Computed values

ωB97X-D3(BJ) predicts that the product complex for the gas-phase protonolysis reaction RhCl(PF3)2 + HI → RhI(PF3)2 + HCl (singlet spin state) has a d(Rh–Cl) for the bond broken by the reaction of 2.46 Å, a Rh-Cl Mayer bond order (bond broken by the reaction) of 0.42, a d(H–I) for the bond broken by the reaction of 2.60 Å, a H-I Mayer bond order (bond broken by the reaction) of 0.10, a r_Rh–I (bond formed during the reaction) of 2.61 Å and a Mayer bond order for the rhodium–iodine bond established in the course of the reaction of 0.76. ωB97X-D3(BJ) gives the transition state of the gas-phase ligand metathesis of RhCl3 with BH3 yielding RhHCl2 and BH2Cl (S = 0 pathway, step 1 of 2) a d(Rh–Cl) for the bond broken by the reaction of 2.28 Å, a Rh-Cl Mayer bond order (bond broken by the reaction) of 0.67, a d(B–H) for the bond broken by the reaction of 1.36 Å, a B-H Mayer bond order (bond broken by the reaction) of 0.58, a r_Rh–H (bond formed during the reaction) of 1.72 Å and a Mayer bond order for the rhodium–hydrogen bond established in the course of the reaction of 0.37. ωB97X-D3(BJ) predicts that the gas-phase RhCl3···AlI3 adduct formed prior to ligand exchange to RhCl2I and AlClI2 (singlet spin state) has a d(Rh–Cl) for the bond broken by the reaction of 2.19 Å, a Rh-Cl Mayer bond order (bond broken by the reaction) of 0.90, a d(Al–I) for the bond broken by the reaction of 2.45 Å, an Al-I Mayer bond order (bond broken by the reaction) of 1.21, a r_Rh–I (bond formed during the reaction) of 4.30 Å and a Mayer bond order for the rhodium–iodine bond established in the course of the reaction of 0.00. ωB97X-D3(BJ) gives the bimolecular gas-phase abstraction step SiH3 + RhCl3 → SiH3Cl + RhCl2 (remark: a ground state's spin is unsure) a first reactant's reacting Rh–Cl bond length of 2.16 Å, a MBO(Rh–Cl) for the reacting bond in the first reactant of 1.09 and a Hirshfeld charge of Rh in the first reactant of 0.47 e. ωB97X-D3(BJ) gives the gas-phase RhCl(PF3)2···SiH2Cl2 adduct formed prior to ligand exchange to RhH(PF3)2 and SiHCl3 (singlet spin state) a d(Rh–Cl) for the bond broken by the reaction of 2.31 Å, a Rh-Cl Mayer bond order (bond broken by the reaction) of 0.81, a d(Si–H) for the bond broken by the reaction of 1.82 Å, a Si-H Mayer bond order (bond broken by the reaction) of 0.35, a r_Rh–H (bond formed during the reaction) of 1.63 Å and a Mayer bond order for the rhodium–hydrogen bond established in the course of the reaction of 0.59. ωB97X-D3(BJ) gives the product complex (PC) for the ligand exchange RhCl(CO)2(g) + SiH2I2(g) → RhI(CO)2(g) + SiH2ClI(g) (singlet spin state) a d(Rh–Cl) for the bond broken by the reaction of 3.48 Å, a Rh-Cl Mayer bond order (bond broken by the reaction) of 0.06, a d(Si–I) for the bond broken by the reaction of 3.28 Å, a Si-I Mayer bond order (bond broken by the reaction) of 0.08, a r_Rh–I (bond formed during the reaction) of 2.57 Å and a Mayer bond order for the rhodium–iodine bond established in the course of the reaction of 0.98. PBE0-D3(BJ) predicts that gaseous RhCl(PF3)2 has a Rh–Cl(ligand) bond length at the Rh centre of 2.242 Å, a shortest center-to-ligand Rh-P bond length of 2.078 Å, a longest center-to-ligand Rh-P distance of 2.141 Å, a q_IAO(Rh) of the central atom of 0.01 e and a QTAIM charge on the central Rh atom of 0.11 e. ωB97X-D3(BJ) predicts that the entrance-channel complex of the gas-phase RhCl(PF3)2 + H → Rh(PF3)2 + HCl abstraction (S = 1/2) has a d(Rh–Cl) for the bond broken by the reaction of 2.28 Å, a Rh-Cl Mayer bond order (bond broken by the reaction) of 0.91, a r_H–Cl (bond formed during the reaction) of 3.80 Å and a Mayer bond order for the hydrogen–chlorine bond established in the course of the reaction of 0.06.